Simulation summary

r²SCAN+rVV10 run on cubic Bi2Ir2O7(111) on a rhombohedral RbLuSe2(0001) substrate finished: shortest distance across = 2.76 Å, interface dipole = 4.26 eV
r²SCAN+rVV10 run on monoclinic BiO2(111) on a cubic Si(111) substrate finished: shortest distance across = 1.64 Å
r²SCAN+rVV10 run on Pm-3m HfRu(110) on Pm-3m ScF3(110) finished: shortest distance across = 2.02 Å, interface dipole = -1.99 eV
r²SCAN+rVV10 run on tetragonal Ta2Se(001) on a hexagonal CaIn2P2(0001) substrate finished: shortest distance across = 2.99 Å, interface dipole = -0.59 eV